Simulation summary

[r2SCAN on HSE06 geometries] alpha-quartz SiO2 [P3221], Mg on Si's site next to interstitial Li, charge 0, spin 1/2, about C1 symmetry, nucleus: O with 2 Si at 1.59 to 1.63 Å, 2.53 Å from the atom with the most spin: ¹⁷O quadrupolar coupling constant CQ = -4.84 MHz, Voronoi spin population of the atom = 0.051 electrons
[r2SCAN] indium zinc oxide (amorphous, 1 In per 3 Zn), O atom (bonded to 2 In and 1 Zn; 2.64 Å from the defect) at an O vacancy holding two H (charge 0; as two H on metals; the missing O was bonded to 3 In and 1 Zn; nearest metals In at 1.7 Å, Zn at 2.3 Å, In at 2.4 Å, In at 2.7 Å and In at 3.6 Å) (remark: not checked against measurements; a learned potential made the glass; with the core hole its sign may differ): O 1s BE shift (initial state only) vs. mean O BE of the defect-free film = -0.44 eV, initial-state contribution to the O 1s binding energy shift, referenced to the same atom with no defect present = 0.02 eV
[r2SCAN ΔSCF on HSE06 geometries] monoclinic HfO2(001) on amorphous SiO2, O atom (bonded to 4 Hf at 2.11 to 2.19 Å; 3.1 Å from the defect's centre; 2.7 Å into the monoclinic HfO2 from the interface) at an O vacancy (charge -2; 3.5 Å into the monoclinic HfO2 from the interface) in a stack (remark: atoms' shifts narrowly missed their lab check; one small model of the interface): O 1s core-electron binding energy (CEBE) minus its mean inside the monoclinic HfO2 without the defect = -0.11 eV
[r2SCAN ΔSCF on r2SCAN+rVV10 geometries] bare MgO(100), surface Mg atom (bonded to 5 O, and to O of the adsorbate; 0.1 Å above the adsorbate-free surface's top heavy atom) beside intact adsorbed iPrOH, coverage 0.71 per nm² (remark: its calibration, in a metal, may not carry over): Mg 2p3/2 BE (vs. E_vac of the adsorbate-free surface, one-point calibration to experiment) = 53.68 eV
[r2SCAN+rVV10] Si0.5Ge0.5(100)(2×1) with two Cl per dimer (one on each atom), etch step (*Si)2GeCl2 → the surface without it + GeCl2(g) (GeCl2 leaving; once the site has reacted with 1 HCl), at the Ge that starts bonded to Cl at 2.17, Cl at 2.19, Si at 2.41 and Si at 2.43 Å, whose 2.43 Å bond breaks, whose 2.41 Å bond breaks, 1.22 nm² cell (remark: includes the strain of a crowded layer; its k-points omit Γ, so the gap may be too wide; one random arrangement of the alloy): calculated band gap of the thin slab before the reaction step, including surface states = 1.47 eV, calculated HOMO–LUMO gap of the thin slab after the step (including surface states, any gaseous product removed) = 0.64 eV
[r2SCAN] indium gallium oxide (amorphous, 2 In per 1 Ga), O atom (bonded to 3 In; 3.80 Å from the defect) at interstitial H (charge -1; as a hydroxyl; nearest metals In at 2.8 Å, In at 2.8 Å, In at 3.0 Å, In at 3.0 Å and In at 3.2 Å) (remark: not checked against measurements; a learned potential made the glass; metals trap two of the electrons, and in HSE06 such forms are almost never as stable as charge +1; includes a lasting rearrangement of the glass; without the cell's charged background, about 0.2 eV higher per unit of positive charge; with the core hole its sign may differ): O 1s BE shift (initial state only) vs. mean O BE of the defect-free film = -0.39 eV, initial-state contribution to the O 1s binding energy shift, referenced to the same atom with no defect present = -0.05 eV
[HSE06] 2H-AlN, vanadium dopant on an Al site, in its lowest form at each charge (remark: not checked against measurements): P_min (q = 0), lowest principal value of the elastic dipole tensor Pij (P > 0 for expansion) = 2.8 eV, intermediate principal elastic dipole component, charge 0 (sign convention: positive = expansive) = 5.8 eV, highest principal component of the elastic dipole tensor, P_max (charge state 0, positive for expansion of the host) = 5.8 eV
[ωB97M-V/C-PCM//B3LYP-D4] Si–N bond cleavage by H3PO4 at Si(NH2)2-NH in the Si(NH2)2NH(SiH2NH)3 ring (silicon nitride cluster model) in aqueous solution, 3 further explicit waters, etchant at 1 mol/L, associative path (remark: this method missed its lab check; the change with temperature is unreliable; ωB97M-V's Si-N barriers are far below those from measured etch rates): base-10 logarithm of the per-bond Eyring rate in s⁻¹ at 80 °C and an etchant concentration of 1 mol L⁻¹ = 6.5, base-10 logarithm of the per-bond Eyring rate in s⁻¹ at 160 °C and an etchant concentration of 1 mol L⁻¹ = 5.7
[HSE06 on r2SCAN geometries] indium gallium oxide (amorphous, 1 In per 2 Ga), O atom (bonded to 2 In and 1 Ga; 2.08 Å from the defect) at an O vacancy with two H 3.5 and 4.1 Å away (charge 0; as two H on metals; the missing O was bonded to 1 In and 2 Ga; the metals nearest to the vacant site are Ga at 2.0 Å, In at 2.0 Å, Ga at 2.3 Å, In at 3.0 Å and In at 3.5 Å) (remark: such values missed their lab check; a learned potential made the glass): ¹⁷O NMR quadrupolar coupling parameter C_Q = 4.29 MHz
[r2SCAN] Mo2C [Pbcn], ζ-Fe2N-type structure, axes a < c < b, in tension along [010], other stresses relaxed: ΔV/V0 at 1% tensile strain = 0.5 %, ΔV/V0 at 2.5% tensile strain = 1.1 %, ΔV/V0 at 5% tensile strain = 2.3 %, ΔV/V0 at 7.5% tensile strain = 3.5 %, ΔV/V0 at 10% tensile strain = 4.7 %
[RPBE//rev-vdW-DF2] the reaction Al(CH3CH(CH2)CH3)3* → Al(CH3CH(CH2)CH3)2* + CH3CH(CH2)CH3* on Al/Cu-terminated θ-CuAl2(101) (remark: the reactant is unbound in this method, so this means little): transition-state energy relative to the adsorbed reactant = 0.21 eV
[transition-state theory with Eckart tunneling on ωB97M-V//ωB97X-D3(BJ)] gas-phase abstraction Ir(acac)3 + OH → Ir(CH3C(O)CHC(CH2)O)(acac)2 + H2O, acac: acetylacetonate (remark: not checked against measurements): log10 of the high-pressure-limit rate constant (cm³ molecule⁻¹ s⁻¹) at 100 °C = -12.5, log10 of the high-pressure-limit rate constant (cm³ molecule⁻¹ s⁻¹) at 200 °C = -12.6, log10 of the high-pressure-limit rate constant (cm³ molecule⁻¹ s⁻¹) at 300 °C = -12.6, log10 of the high-pressure-limit rate constant (cm³ molecule⁻¹ s⁻¹) at 400 °C = -12.6
[r2SCAN+rVV10] otherwise clean (10-10) surface of β-Si3N4 at an adsorbed HBr coverage of 2.3 nm⁻², 1.32 nm² cell (remark: a rebuilt layer, which a real surface needn't reach): mean net atomic charge (Bader) of added Br with 1 Si neighbors = -0.73 e, d_Br-Si (avg.), added Br bound to 1 Si = 2.210 Å
[r2SCAN+rVV10] hydroxylated monoclinic HfO2(-111), with 2.3 terminal OH and 2.3 bridging OH per nm², etch step HBr(g) → Br (on 1 Hf) + H (on 1 O), with the surface's H-O formed, and O-H parted (HBr splitting its H-Br bond, starting over Hf and O), 1.31 nm² cell: ΔZPE of adsorption before reaction = 0.04 eV, ZPE correction to the reaction energy (separated reactants → product) = 0.18 eV
[r2SCAN ΔSCF on r2SCAN+rVV10 geometries] bare GaAs(110), C atom (bonded to 2 F and C, and to Ga of the surface) of intact adsorbed hexafluorobutadiene, coverage 0.74 per nm² (remark: not checked against measurements): C 1s core-level shift (CLS) from the line of C with bonds to 2 F and to C in gas-phase C4F6 = -3.03 eV, initial-state C 1s binding energy shift with respect to C bound to 2 F and another C in gaseous C4F6 = -1.05 eV, C 1s final-state shift vs. C with 2 F and one C as nearest neighbors in C4F6 vapor = -1.98 eV
[harmonic transition-state theory on RPBE//rev-vdW-DF2] reaction Ni(CH2CHCH2)(Cp)* → Ni(cyclo[CCHCHCHCH])(CH2CHCH2)* + H* on Si-terminated NiSi2(111) precovered with 5.2 CH2CHCH2 per nm², 1.15 nm² cell (remark: the layer has a lower arrangement that the search missed; the saddle has no imaginary mode on a rigid slab; the surface itself rearranges; counts from the reactant's rearranged layer; the search may have missed a lower arrangement of the layer; a lower path may have been missed; may be too fast, as any rise to the separated fragments isn't counted): log10(reaction probability per collision from the gas) at 300 °C, site blocking by the layer ignored = -34.0
[r2SCAN on r2SCAN+rVV10 geometries] BPSG (Si28B6P4O75 model, Si:B:P = 14:3:2), reaction B-O + H2S → B-SH + H-O of one molecule with one B-O bond, at one 1.37 Å bond picked for a low transition state, with the attacked B bonded to 3 O, and the leaving O to 1 B and 1 Si at an angle of 127° to the bond (remark: barely checked against measurements; the glass is a bond-switching model; probably about 0.2 eV too low, to judge by coupled cluster on molecules): TS energy (relative to the isolated molecule and bare glass) = 1.37 eV, transition-state energy above the molecule's lowest state beside the bond = 1.20 eV
[r2SCAN+rVV10] bare (0001) surface of hexagonal La2O3, etch step *LaBr + *O + HBr(g) → *LaBr-Br + *O-H (HBr splitting its H-Br bond; once the site has reacted with 1 HBr), 1.20 nm² cell: calculated band gap of the thin slab before the reaction step, including surface states = 4.26 eV
[ωB97M(2) with measured sublimation enthalpies] reaction Cu(hfac)(cod)(g) + Al(CH3)3(g) → Cu(s) + Al(hfac)(CH3)2(g) + cod(g) + CH3(g), cod: 1,5-cyclooctadiene, hfac: hexafluoroacetylacetonate (remark: the same calculation in ωB97M-V missed its lab check): enthalpy change of the reaction at 298 K = 0.15 eV
[PBEsol ΔSCF on HSE06+D3(BJ) geometries] amorphous HfO2 on monolayer MoS2, Hf atom (bonded to 5 O at 1.94 to 2.55 Å and 1 S at 2.92 Å; 2.0 Å from the defect's centre; 1.4 Å into the amorphous HfO2 from the interface) at an O dangling bond (backed by two Hf) (charge -1; 1.2 Å into the amorphous HfO2 from the interface) in a stack (remark: atoms' shifts narrowly missed their lab check; one small model of the interface; the frozen core made Hf's shifts 21% too large in test molecules): core-level shift (CLS) of Hf 4f from its mean binding energy inside the pristine (defect-free) amorphous HfO2 = -0.80 eV, initial-state part of ΔEB(Hf 4f) w.r.t. the mean EB of interior sites in amorphous HfO2 with the defect absent = -0.76 eV, final-state term in ΔEB(Hf 4f), taking the interior mean of the defect-free amorphous HfO2 as zero = -0.04 eV
[HSE06 on r2SCAN geometries] amorphous In-Ga-Zn oxide (In:Ga:Zn = 5:1:6), O atom (bonded to 4 In; 2.81 Å from the defect) at an O vacancy with one H 3.7 Å away (charge -1; as H on metal; the missing O was bonded to 2 In and 2 Zn; the metals nearest to the vacant site are Zn at 1.8 Å, In at 2.0 Å, Zn at 2.3 Å, In at 2.7 Å and In at 3.4 Å) (remark: such values missed their lab check; a learned potential made the glass; it may ionize in a larger cell; metals trap two of the electrons, and in HSE06 such forms are almost never as stable as charge +1): ¹⁷O NMR quadrupolar coupling parameter C_Q = 4.65 MHz
[r2SCAN] In-Ga-Zn oxide (amorphous, 3:1:1 metal atomic ratio), Zn atom (bonded to 4 O; to 5 O without the defect; 2.47 Å from the defect) at an O vacancy holding one H (charge -1; as H on metal; the missing O was bonded to 2 In and 2 Zn; nearest metals Zn at 1.7 Å, Zn at 1.9 Å, In at 2.4 Å, Zn at 2.5 Å and Ga at 3.2 Å) (remark: not checked against measurements; a learned potential made the glass; it may ionize in a larger cell; metals trap two of the electrons, and in HSE06 such forms are almost never as stable as charge +1; includes a lasting rearrangement of the glass; without the cell's charged background, about 0.2 eV higher per unit of positive charge; with the core hole its sign may differ): Zn 1s BE shift (initial state only) vs. mean Zn BE of the defect-free film = 0.21 eV, initial-state contribution to the Zn 1s binding energy shift, referenced to the same atom with no defect present = 0.31 eV
[HSE06 at r2SCAN's lattice] bixbyite O3Sc2, N dopant on an O site adjacent to the O vacancy (N_O–V_O), charge +1, C1 symmetry: length of the shortest N–Sc bond at the defect center = 1.993 Å
[r2SCAN] cubic AlCo [No. 221], under a constant hydrostatic pressure of 4 GPa, in tension along [111], other stresses relaxed, stress and strain counted from the hydrostatic state (remark: run without spin, though a magnetic state lies lower at the highest stress): shortest Co–Al bond length at peak stress among bonds present in the unstrained crystal = 2.4 Å, maximum Co–Al bond length at peak stress (bonds as defined in the unstrained crystal) = 3.09 Å, smallest cobalt–cobalt separation at maximum stress between atoms that were neighbours at zero strain = 3 Å, length of the longest original Co–Co bond at the stress maximum = 3.00 Å, smallest aluminum–aluminum separation at maximum stress between atoms that were neighbours at zero strain = 3 Å, length of the longest original Al–Al bond at the stress maximum = 3.00 Å